First-principles data

beta-silicon nitride, C(i) defect, charge +1, spin 1/2, about C1 symmetry, nucleus: N with 3 Si at 1.71 to 1.73 Å, 2.77 Å from the atom with the most spin / r2SCAN on HSE06 geometries (remark: in a test radical the isotropic part was over 25% off the all-electron value) / isotropic ¹⁴N hyperfine coupling a: 6.50 MHz / axial ¹⁴N hyperfine coupling b (A∥ = a + 2b): 1.33 MHz